When interstitial H in zinc-blende InP (F-43m) (charge +1, C3v symmetry) is calculated with HSE06 at r2SCAN's lattice (remark: further local modes may be missing), the d(H–P) at the defect (64-atom host supercell, 1 k-point) is 1.416 angstrom.

When P_Si-Hᵢ in disilicon dinitride oxide (Si₂N₂O) (Cmc2₁, No. 36) (C1-symmetric defect with net charge 0) is calculated with RPBE at r2SCAN's lattice, the d(H–P) at the defect is 1.422 angstrom.

When P on S's site next to interstitial H in 2H-MoS2 (P63/mmc) (2H polytype, at the measured lattice, charge 0, C3v symmetry) is calculated with HSE06, the d(H–P) at the defect is 1.402 angstrom.